Q: What does LAK ΔSCF on r²SCAN geometries give for an In atom (with a share of the trapped electrons; neighbours O at 2.24, 2.31, 2.34, 2.36 and 2.47 Å; nearest metal Zn at 3.04 Å; 3.02 Å from the defect) at interstitial H (charge -1; as a hydroxyl; nearest metals In at 2.7 Å, In at 2.7 Å, In at 3.0 Å, In at 3.3 Å and In at 3.5 Å) in amorphous InGaZnO_x (In/Ga/Zn molar ratio 3/1/1) (remark: not checked against measurements; a learned potential made the glass; it may ionize in a larger cell; metals trap two of the electrons, and in HSE06 such forms are almost never as stable as charge +1; without the cell's charged background, about 0.2 eV higher per unit of positive charge)?
A: The ΔE_B(In 3d) with respect to the pristine-film In average is -1.00 eV.

Task: estimate the PBE0-D3(BJ)//ωB97X-D3(BJ) result for the gas-phase ion-pair formation e⁻ + InMe2 → InMe⁺ + CH3⁻ + e⁻ (remark: not checked against measurements).
Answer: thermochemical threshold at 0 K 8.48 eV

Task: estimate the r²SCAN+rVV10//rev-vdW-DF2 result for the reaction Ru(CH3)Cp(CO)2(g) + 14 H2O(g) → Ru(s) + 8 CO2(g) + 18 H2(g) (remark: this method missed its lab check, putting depositions too far uphill).
Answer: reaction energy (electronic) 6.80 eV, Δ_rG at 200 °C, p_i = 1 bar for every gas -1.71 eV, Δ_rG at 300 °C, p_i = 1 bar for every gas -2.83 eV and Δ_rG at 400 °C, p_i = 1 bar for every gas -4.00 eV

Q: What does HSE06-D3(BJ)//r²SCAN+rVV10 give for the reaction O-H* + HfCp(NMe2)3 → O-Hf(C5H5)(NMe2)2* + HNMe2 (HfCp(NMe2)3 = (cyclopentadienyl)tris(dimethylamido)hafnium) at a full inhibitor layer of methanethiol (bound by MeSH + OH* → CH3S* + H2O; 3.3 per nm²) on amorphous HfO₂ surface with an OH density of 6.7 nm⁻² (1.19 nm² supercell) (remark: not checked against measurements; one patch of a glass that a learned potential made)?
A: The overall energy change of reaction from isolated reactants to isolated products is -0.75 eV.

Task: estimate the HSE06 + Boltzmann transport with a constant mean free path result for tetragonal LaRu₂Al₂B (space group P4/mmm) (relaxed using the r2SCAN functional) (remark: the same calculation in r2SCAN missed its lab check).
Answer: apparent carrier concentration from the magnitude of the mean Hall coefficient at 295 K 1.09 ×10²² cm⁻³ and Hall mobility μ_H at 295 K per nanometer of mean free path 2.53 cm²/Vs

Task: estimate the DFT (r2SCAN) result for zinc- and zirconium-codoped wurtzite AlN, with 8.33% and 8.33% of cation sites occupied, respectively ((0001) monodomain film, in-plane biaxial strain +3%, a single quasi-random Al₄₀Zn₄Zr₄N₄₈ configuration) (remark: not checked against measurements).
Answer: elastic stiffness coefficient c11 (Voigt notation) 313 GPa, elastic stiffness coefficient c12 (Voigt notation) 104 GPa, elastic stiffness coefficient c13 (Voigt notation) 109 GPa, elastic stiffness coefficient c33 (Voigt notation) 242 GPa and elastic stiffness coefficient c44 (Voigt notation) 117 GPa

Task: estimate the scalar-relativistic r²SCAN result for the Mg–Ta pair (neutral atoms, isolated) (lowest state found, φ defined by V(r) = (Z_1Z_2e²/4πε_0r)φ(r)) (remark: not checked against measurements; lacks spin-orbit coupling, which matters here).
Answer: screening function φ(0.9 Å) 0.0115, screening function φ(1 Å) 0.00849, screening function φ(1.1 Å) 0.00618, screening function φ(1.2 Å) 0.00448, screening function φ(1.3 Å) 0.00327 and screening function φ(1.4 Å) 0.00240

Task: estimate the RPBE result for N at the coincidence interface of Mo(110) with N-terminated TiN(111) (1 solute per 0.98 nm², 14:13 surface unit cell match, twist angle 0.8°, TiN strain 0.2% and -2.7%) (remark: the same calculation in r2SCAN missed its lab check; an idealized interface, with no sites tried inside the TiN; the fracture surfaces are metastable).
Answer: change in ideal work of separation per segregant atom, Rice-Wang thermodynamic model, segregant on the Mo fracture surface (negative if embrittling) -1.21 eV

Q: What does r²SCAN-D4//ωB97X-D3(BJ) give for the gas-phase dissociative ionization e⁻ + PGMEA → CH3CHOC(O)CH3 + CH2OMe⁺ + 2 e⁻ (parent molecule: 1-methoxy-2-propyl acetate)?
A: The thermochemical threshold at 0 K is 10.34 eV.

Q: What does RPBE//rev-vdW-DF2 give for *CH₃CH → *CH₂CH + *H on the Ni/Si-terminated NiSi(111) facet?
A: The activation energy (E_a) relative to the adsorbed reactant state is 1.42 eV.

Task: estimate the LAK on r²SCAN geometries result for an O vacancy (charge +1; the missing O was bonded to 1 In and 2 Ga; nearest metals Ga at 1.9 Å, In at 2.2 Å, Ga at 2.6 Å, Zn at 3.2 Å and Zn at 3.3 Å) in amorphous InGaZnO4 of low density (4.75 g/cm³) (remark: not checked against measurements; a learned potential made the glass; this form is never the stable one in HSE06).
Answer: RMS field spread σ_B of the whole In, Ga and H EPR hyperfine pattern about its center of gravity 104.9 mT, RMS field spread σ_B of the whole In, Ga and H EPR hyperfine pattern about its center of gravity (largest single-nucleus contribution excluded) 50.7 mT and unpaired-spin participation ratio relative to the cell size (about 170 atoms) 0.056

Q: What does HISS give for an interstitial N2 molecule in amorphous In-Ga-Zn oxide (In:Ga:Zn = 3:2:1) (at a site beside a void where it rests at charge 0 as an N2 molecule, with N bonded to no metal, and N bonded to no metal, Fermi level at the conduction band minimum, against N2 gas) (remark: a learned potential made the glass; not checked against measurements; without dispersion; one site in one model)?
A: The E_form, charge state 0 is 2.03 eV.